Simulation summary

At the r²SCAN+rVV10 level, the band of the twist of CH2 bonded to C and N (mixed with the rock of CH3 bonded to C; one mode per cell) at the reacting site after the step O-SiMe3* + SiH2(NEt2)2 → O-SiH2(NEt2)* + SiMe3(NEt2) (earlier: SiMe3(NMe2) binds at O-H and loses NMe2 as HNMe2) on (101)-oriented alpha-cristobalite SiO2 with 4.9 Q3 Si-OH surface sites per nm² (in-plane cell area of 1.6 nm²) (remark: such values missed their lab check in r2SCAN+rVV10; the product may have lower forms) shows a harmonic vibrational frequency of 1322 cm-1 and a harmonic frequency of the deuterated isotopologue (D replacing H) of 992 cm-1.